{"formula": "a-InGaZnO4 at a low density of 5.53 g/cm³", "case": "H atom (neighbours Ga at 1.58 Å (which has 3 O), In at 2.35 Å (4 O); nearest O at 2.51 and 2.53 Å) at an O vacancy holding one H (charge +1; as H on metal; the missing O was bonded to 1 In, 2 Ga and 1 Zn; nearest metals Ga at 1.7 Å, In at 2.5 Å, Ga at 2.6 Å, Zn at 2.7 Å and Ga at 3.4 Å)", "xc": "HSE06 on r²SCAN geometries", "remark": "such values missed their lab check, which had only other elements; a learned potential made the glass", "quadrupole coupling C_Q of ²H [MHz]": 0.065, "field-gradient asymmetry η": 0.29}